DFT results

r²SCAN gives B2 Co1 Ir2 Lu1 (#65) an interband ε2 (0.5 eV) of 68, an interband ε2 (0.75 eV) of 37, an interband ε2 (1 eV) of 24, an interband ε2 (1.25 eV) of 24, an interband ε2 (1.5 eV) of 25 and an interband ε2 (2 eV) of 21.
r²SCAN gives ordered Hf<sub>1.5</sub>Zr<sub>0.5</sub>Ni (#63) an interband ε2 (0.5 eV) of 131, an interband ε2 (0.75 eV) of 95, an interband ε2 (1 eV) of 56, an interband ε2 (1.25 eV) of 45, an interband ε2 (1.5 eV) of 33 and an interband ε2 (2 eV) of 22.
r²SCAN gives Hf2 Ir1 N2 (#139) an interband ε2 (3 eV) of 6.8 and an interband ε2 (5 eV) of 9.8.
r²SCAN predicts that Al1 Zn1 (#8) has an interband ε2 (0.5 eV) of 124, an interband ε2 (0.75 eV) of 42, an interband ε2 (1 eV) of 20, an interband ε2 (1.25 eV) of 12, an interband ε2 (1.5 eV) of 11 and an interband ε2 (2 eV) of 30.
r²SCAN gives Hf2 N1 Zn1 Zr1 (#63) an interband ε2 (0.5 eV) of 32, an interband ε2 (0.75 eV) of 19, an interband ε2 (1 eV) of 26, an interband ε2 (1.25 eV) of 19, an interband ε2 (1.5 eV) of 16 and an interband ε2 (2 eV) of 19.
r²SCAN gives Pa (#139) an interband ε2 (3 eV) of 21 and an interband ε2 (5 eV) of 12.
r²SCAN predicts that Au2 Ca2 In3 (#12) has an interband ε2 (0.5 eV) of 76, an interband ε2 (0.75 eV) of 54, an interband ε2 (1 eV) of 40, an interband ε2 (1.25 eV) of 30, an interband ε2 (1.5 eV) of 22 and an interband ε2 (2 eV) of 14.
r²SCAN+rVV10 predicts that As1 P1 (#12) has an interband ε2 (3 eV) of 5.6 and an interband ε2 (5 eV) of 13.
r²SCAN predicts that Au1 Pt4 Si3 Y2 (#115) has an interband ε2 (3 eV) of 10 and an interband ε2 (5 eV) of 8.3.
r²SCAN predicts that Pt2 Sb2 Sr1 (#129) has an interband ε2 (3 eV) of 8.1 and an interband ε2 (5 eV) of 7.8.
r²SCAN predicts that Ba2 Cu1 Pd1 Sn4 (#38) has an interband ε2 (3 eV) of 11 and an interband ε2 (5 eV) of 6.0.
r²SCAN gives Cu1 Pd2 Y2 (#12) an interband ε2 (0.5 eV) of 62, an interband ε2 (0.75 eV) of 45, an interband ε2 (1 eV) of 35, an interband ε2 (1.25 eV) of 25, an interband ε2 (1.5 eV) of 19 and an interband ε2 (2 eV) of 14.
r²SCAN gives Ti2Rh2Sn (P4/mbm) an interband ε2 (3 eV) of 21 and an interband ε2 (5 eV) of 10.
r²SCAN gives Mg6CuSi (Amm2) an interband ε2 (3 eV) of 8.6 and an interband ε2 (5 eV) of 2.1.
r²SCAN gives Nb3As2 (P4/m) an interband ε2 (3 eV) of 14 and an interband ε2 (5 eV) of 13.
r²SCAN predicts that Ca4Pt3Ge (Pmm2) has an interband ε2 (0.5 eV) of 28, an interband ε2 (0.75 eV) of 23, an interband ε2 (1 eV) of 20, an interband ε2 (1.25 eV) of 17, an interband ε2 (1.5 eV) of 15 and an interband ε2 (2 eV) of 14.
r²SCAN+rVV10 gives Ba2Pd4InBi3 (P-4m2) an interband ε2 (3 eV) of 8.1 and an interband ε2 (5 eV) of 6.5.
r²SCAN gives Au1 Ir2 Si4 (#166) an interband ε2 (0.5 eV) of 36, an interband ε2 (0.75 eV) of 28, an interband ε2 (1 eV) of 18, an interband ε2 (1.25 eV) of 13, an interband ε2 (1.5 eV) of 13 and an interband ε2 (2 eV) of 10.
r²SCAN gives In3 Mg2 Sr1 (#63) an interband ε2 (3 eV) of 9.9 and an interband ε2 (5 eV) of 3.0.
r²SCAN gives Fe5 Ru1 Ti6 (#71) an interband ε2 (3 eV) of 31 and an interband ε2 (5 eV) of 11.
r²SCAN gives N1 Pd2 Ta4 (#227) an interband ε2 (0.5 eV) of 69, an interband ε2 (0.75 eV) of 50, an interband ε2 (1 eV) of 37, an interband ε2 (1.25 eV) of 31, an interband ε2 (1.5 eV) of 29 and an interband ε2 (2 eV) of 24.
r²SCAN predicts that Cu2 Ge2 Sm1 (#139) has an interband ε2 (3 eV) of 13 and an interband ε2 (5 eV) of 10.
r²SCAN predicts that La6 Ru1 Zn2 (#38) has an interband ε2 (0.5 eV) of 104, an interband ε2 (0.75 eV) of 80, an interband ε2 (1 eV) of 57, an interband ε2 (1.25 eV) of 41, an interband ε2 (1.5 eV) of 33 and an interband ε2 (2 eV) of 20.
r²SCAN gives B4 Rh6 Sr1 (#191) an interband ε2 (0.5 eV) of 17, an interband ε2 (0.75 eV) of 16, an interband ε2 (1 eV) of 16, an interband ε2 (1.25 eV) of 23, an interband ε2 (1.5 eV) of 27 and an interband ε2 (2 eV) of 15.